Computed values

crystal	symmetry	system	method	remark	result
wurtzite GaN	P63mc	Cd on Ga's site next to interstitial H	HSE06	-	binding energy for Cd(Ga)[1-] + Hᵢ[1+] → (Cd(Ga)–Hᵢ)[0] (energy released on pairing) 1.17 eV
Sr₂IrN₂(110) surface	I4/mmm, tetragonal	terminated by Sr₂IrN₂ over Sr₂IrN₂	r2SCAN	-	vacuum work function 2.6 eV
Bi(HSeO₃)(SeO₃)	Cc, monoclinic	native H interstitial, under the most favorable growth conditions for the defect	r2SCAN+rVV10 with HSE06 band edges	-	formation energy at the VBM for charge state +1 -1.59 eV; formation energy at the VBM for charge state 0 1.48 eV; formation energy at the VBM for charge state -1 4.10 eV
D023 Pd₃In(114) surface	-	terminated by Pd₃In over Pd₃In	r2SCAN	-	Δz of surface Pd (positive away from the slab center) -0.05 Å; Δz of surface In (positive away from the slab center) 0.02 Å
gallium vanadate	Cmcm, orthorhombic	O vacancy defect, Wyck. 8f, x/a = 0, y/b = 0.24, z/c = 0.03	r2SCAN with HSE06 band edges	further charges may be stable	E(0/1+) - E_VBM 3.41 eV; E_CBM - E(0/1+) 1.35 eV; E(1-/0) - E_VBM 3.74 eV; E_CBM - E(1-/0) 1.02 eV
Si₂(CN₂)N₂	Aea2, orthorhombic	Al atom occupying a C lattice site	r2SCAN with HSE06 band edges	-	zero-phonon energy for electron capture at a centre of charge 0 3.42 eV; relaxation energy E_rel (electron capture, initial charge 0) 0.81 eV; mean phonon energy E_ph for capture of an electron by the 0 charge state 83 meV; classical CC-diagram barrier to nonradiative electron trapping by a defect of charge 0 2.12 eV; peak photon energy emitted if electron capture by the 0 charge state is radiative 2.61 eV; emission FWHM at 300 K for electron capture in charge state 0 0.63 eV
Sr₄FeSbO₈(110) surface	Cmmm, orthorhombic	terminated by half a plane of Fe over Sr, from the bulk band edges	r2SCAN+U	-	IP 3.8 eV
Sr₃W₂O₉(102̄) surface	C2/c, monoclinic	terminated by O over O	r2SCAN	-	Δz of surface O (positive away from the slab center) -0.05 Å